DFT results

r2SCAN run on LuScSi (I4/mmm) finished: net moment = 0.2 μB per atom
r2SCAN run on AlRhNi (P-3m1) finished: net moment = 0.0 μB per atom
r2SCAN run on Hg (P6/mmm) finished: net moment = 0.0 μB per atom
r2SCAN+rVV10 run on rhombohedral Bi (R-3m) finished: net moment = 0.0 μB per atom
r2SCAN run on Pt3Tm4 (R-3) (remark: 4f moments left out) finished: net moment = 0.0 μB per atom
HSE06+D3 run on Cu3AsTe4 (I-42m) finished: net moment = 0.0 μB per atom
r2SCAN run on ZnCaGe (P6_3/mmc) finished: net moment = 0.0 μB per atom
r2SCAN run on ScGaB2O6 (R-3) finished: net moment = 0.0 μB per atom